rhombohedral Cd$_2$PCl [R3m] by PBE+D3(BJ) -> formation enthalpy -0.39 eV atom⁻¹